Within HSE06 hybrid DFT, a substitutional Hg atom (Hg_Ge) in α-germanium (at the measured lattice, charge 0, spin 1, about C3v symmetry, nucleus: Ge with 3 Ge at 2.43 Å and 1 Hg at 2.50 Å, 2.5 Å from the atom with the most spin) (remark: the ground state is unsure; probably depends on the cell's size; sensitive to the k-mesh; rough, as it's sensitive to the k-mesh; the isotropic part lacks core polarization) is found to have an isotropic ⁷³Ge hyperfine coupling a of 5.79 MHz and an axial ⁷³Ge hyperfine coupling b (A∥ = a + 2b) of 0.24 MHz.
Within HSE06 hybrid DFT, Si on Ge's site next to Y on Ge's site in alpha-quartz GeO2 in P3121 (charge 0, spin 1/2, about C1 symmetry, nucleus: Ge with 4 O at 1.70 to 1.77 Å, 4.04 Å from the atom with the most spin) (remark: a lower, rearranged state exists; the isotropic part lacks core polarization) is found to have an isotropic ⁷³Ge hyperfine coupling a of 1.22 MHz and an axial ⁷³Ge hyperfine coupling b (A∥ = a + 2b) of -0.07 MHz.
Within r2SCAN on HSE06 geometries, Mn on Si's site in zinc-blende SiGe in F-43m (an ordered alloy, charge 0, spin 3/2, about C3v symmetry, nucleus: Ge with 3 Si at 2.37 to 2.40 Å and 1 Mn at 2.51 Å, 2.51 Å from the atom with the most spin, mean of 3 alike) (remark: may be spin-contaminated; sensitive to the k-mesh; the isotropic part lacks core polarization) is found to have an isotropic ⁷³Ge hyperfine coupling a of 12.7 MHz and an axial ⁷³Ge hyperfine coupling b (A∥ = a + 2b) of 3.30 MHz.